When Ta<sub>2</sub>Ti<sub>2</sub>MoP<sub>5</sub> (tantalum titanium molybdenum phosphide) (P-6m2, No. 187) is calculated with PET-OMat-S (machine-learned potential) (remark: without LO-TO splitting), the top optical phonon is 418 cm⁻¹.
We ran PBEsol on ordered Sc<sub>0.4</sub>Ga<sub>0.6</sub>N (Imm2, No. 44) (remark: without LO-TO splitting) and found that its top optical phonon is 670 cm⁻¹.